DFT results

WPt$_4$ (I4/m), (110) biaxial strain, ε = -1.2% by PET-OMAD-S (machine-learned potential) → strain energy 5.454 meV atom⁻¹, mean in-plane stress σ$_∥$ (positive = tensile) -4.970 GPa
Hf$_2$Te (C2/m), (001) biaxial strain, ε = +2% by PET-OMat-S (machine-learned potential) → strain energy 9.099 meV atom⁻¹, mean in-plane stress σ$_∥$ (positive = tensile) 2.881 GPa
VPd3 (Pm-3m), +1.5% uniaxial strain along [001] by MEAM (force field) → strain energy 1.102 meV atom⁻¹, applied uniaxial stress (σ > 0 for tension) 1.657 GPa
UCoP$_2$ (P4/nmm), +1% [001] uniaxial strain by DFT-r2SCAN (remark: doubtful) → strain energy 0.757 meV atom⁻¹, applied uniaxial stress (σ > 0 for tension) 1.637 GPa
monoclinic diarsenic tritelluride, under biaxial strain of -2.4% in the (100) plane, other dimensions fixed by r²SCAN+D3(BJ) → strain energy 10.76 meV atom⁻¹, mean in-plane stress σ$_∥$ (positive = tensile) -2.593 GPa
Si (Ia-3), +3% uniaxial strain along [110], other dimensions held by DFT-HSE06 → strain energy 9.516 meV atom⁻¹, applied uniaxial stress (σ > 0 for tension) 5.495 GPa
C$_5$FeO$_5$ (C2/c), (001) biaxial strain, ε = -1% by r²SCAN+D3(BJ) → strain energy 0.150 meV atom⁻¹, mean in-plane stress σ$_∥$ (positive = tensile) -0.166 GPa
In$_4$AlN$_4$As (R3m), +2.4% [0001] uniaxial strain by DFT-PBEsol (remark: doubtful) → strain energy 2.513 meV atom⁻¹
guanajuatite (dibismuth triselenide), (001) biaxial strain, ε = -1.5% by DFT-PBEsol → strain energy 2.562 meV atom⁻¹, mean in-plane stress σ$_∥$ (positive = tensile) -0.999 GPa
2H-YCuO$_2$, (0001) biaxial strain, ε = -3% by PET-OMat-S (machine-learned potential) → strain energy 17.93 meV atom⁻¹, mean in-plane stress σ$_∥$ (positive = tensile) -6.429 GPa
CdPb$_4$Se$_5$ (I4/mmm), (110) biaxial strain, ε = +1% by GFN1-xTB (tight binding) → strain energy 3.160 meV atom⁻¹, mean in-plane stress σ$_∥$ (positive = tensile) 1.751 GPa
TiHf$_2$VO$_8$ (C222), (100) biaxial strain, ε = -1% by CHGNet 0.3.0 (machine-learned potential) → strain energy 1.211 meV atom⁻¹, mean in-plane stress σ$_∥$ (positive = tensile) -1.448 GPa
calcium fluosilicate (R$\bar{3}$), +2% [0001] uniaxial strain by DFT-PBEsol (remark: doubtful: the pseudopotential, basis or grid may have caused an error) → strain energy 0.846 meV atom⁻¹
Pd$_5$Ag$_2$As (I4/mmm), (110) biaxial strain, ε = -2.25% by MACE-MPA-0 (machine-learned potential) (remark: doubtful: it relaxed to a cell whose proportions differ from the given one's by over 8%) → strain energy 5.510 meV atom⁻¹, mean in-plane stress σ$_∥$ (positive = tensile) -2.209 GPa
VPtGa (Cmcm), -3% [010] uniaxial strain by DFT-HSE06 (remark: doubtful) → strain energy 10.04 meV atom⁻¹
Cu$_2$AuGaSe$_4$ (I$\bar{4}$2m), under biaxial strain of +2% in the (100) plane, other dimensions fixed by DFT-PBEsol → strain energy 7.808 meV atom⁻¹, mean in-plane stress σ$_∥$ (positive = tensile) 2.784 GPa
LiLa$_2$NbO$_6$ (P2$_1$/c), +1% strain along the [001] axis, no transverse cell relaxation by PET-MAD-S 1.6+D3(BJ) (machine-learned potential) → strain energy 0.736 meV atom⁻¹, applied uniaxial stress (σ > 0 for tension) 1.866 GPa
Bi$_8$Te$_3$ (R$\bar{3}$m), -1% [0001] uniaxial strain by SCAN+rVV10 → strain energy 0.320 meV atom⁻¹, applied uniaxial stress (σ > 0 for tension) -0.352 GPa
Hg$_7$Se$_5$Te$_2$ (R3m), (0001) biaxial strain, ε = -1.5% by DFT-r2SCAN → strain energy 3.558 meV atom⁻¹, mean in-plane stress σ$_∥$ (positive = tensile) -1.182 GPa
YSc$_2$Pd$_3$ (P4/mmm), under biaxial strain of +1.6% in the (001) plane, other dimensions fixed by DFT-PBEsol (remark: doubtful) → strain energy 7.264 meV atom⁻¹
PbGeSi (P$\bar{3}$m1), (0001) biaxial strain, ε = -2.4% by DFT-r2SCAN (remark: doubtful) → strain energy -3.107 meV atom⁻¹
HgIn$_4$Sb$_4$Se (R3m), +1.6% [11$\bar{2}$0] uniaxial strain by DFT-r2SCAN → strain energy 1.401 meV atom⁻¹, applied uniaxial stress (σ > 0 for tension) 0.843 GPa
CoNi$_5$ (P4/mmm), (001) biaxial strain, ε = +1% by PET-OMat-S (machine-learned potential) → strain energy 1.661 meV atom⁻¹, mean in-plane stress σ$_∥$ (positive = tensile) 2.399 GPa
CoCu$_6$Al$_7$ (P2/m), (001) biaxial strain, ε = -0.75% by DFT-r2SCAN → strain energy 0.704 meV atom⁻¹, mean in-plane stress σ$_∥$ (positive = tensile) -1.371 GPa
Ag$_4$Mg$_5$Tl (P4/mmm), (001) biaxial strain, ε = +3% by PET-OMat-S (machine-learned potential) → strain energy 7.011 meV atom⁻¹, mean in-plane stress σ$_∥$ (positive = tensile) 1.842 GPa
Cd$_2$HgZnTe$_4$ (Cm), [001], [010] shear strain component = +4.5% by Stillinger-Weber (force field) → strain energy 3.957 meV atom⁻¹, shear stress σ$_s$ 0.860 GPa
CaBi$_2$O$_6$ (P$\bar{3}$1m), under biaxial strain of +1% in the (10$\bar{1}$0) plane, other dimensions fixed by DFT-PBEsol → strain energy 1.296 meV atom⁻¹, mean in-plane stress σ$_∥$ (positive = tensile) 1.798 GPa
Ta$_2$W$_3$C$_2$N$_3$ (Amm2), (010) biaxial strain, ε = -4.5% by DFT-PBEsol → strain energy 128.1 meV atom⁻¹, mean in-plane stress σ$_∥$ (positive = tensile) -45.03 GPa
Pd$_2$Pb (P6$_3$/mmc), (0001) biaxial strain, ε = +1% by EAM (force field) → strain energy 2.259 meV atom⁻¹, mean in-plane stress σ$_∥$ (positive = tensile) 1.822 GPa
Ti$_4$TaAl$_5$ (P4/mmm), (001) biaxial strain, ε = +1.6% by MACE-MPA-0 (machine-learned potential) → strain energy 4.577 meV atom⁻¹, mean in-plane stress σ$_∥$ (positive = tensile) 2.751 GPa
HfNiGa (P$\bar{6}$2m), (0001) biaxial strain, ε = +1.5% by PET-OMat-S (machine-learned potential) → strain energy 2.558 meV atom⁻¹, mean in-plane stress σ$_∥$ (positive = tensile) 1.841 GPa
AgF2H (R-3m), -1% biaxial strain in the (0001) plane by DFT (LDA) → strain energy 0.151 meV atom⁻¹, mean in-plane stress σ$_∥$ (positive = tensile) -0.173 GPa